According to r2SCAN+rVV10 with HSE06 band edges, hydrogen in an interstitial position in skippenite (Bi2TeSe2) (space group R-3m) has a transition level ε(+1/-1) measured from the VBM of 0.95 eV and a transition level ε(+1/-1) measured down from the CBM of 0.24 eV.
At the HSE level, a hafnium substitutional on germanium in alpha-quartz GeO2 (space group P3121) shows a transition level ε(+1/0) measured from the VBM of 0.19 eV and a transition level ε(+1/0) measured down from the CBM of 5.27 eV.
At the HSE level, F on S's site in ZnSc2S4 (space group Fd-3m) shows a transition level ε(+1/0) measured from the VBM of 1.55 eV and a transition level ε(+1/0) measured down from the CBM of 0.02 eV.
At the r2SCAN with HSE06 band edges level, a nitrogen substitutional on oxygen in aragonite CaCO3 (space group Pnma) (site 8d at 0.09 0.03 0.82) (remark: further charges may be stable) shows a transition level ε(0/-1) measured from the VBM of 2.76 eV and a transition level ε(0/-1) measured down from the CBM of 3.45 eV.